BaO in the rock-salt structure with Mg occupying 2 of the 16 Ba sites in the cell, disorder modeled by one quasirandom supercell at zero stress by r2SCAN+rVV10 (remark: not checked against measurements) => mixing energy relative to 0.875 rock-salt BaO + 0.125 rock-salt MgO 205.2 meV per formula unit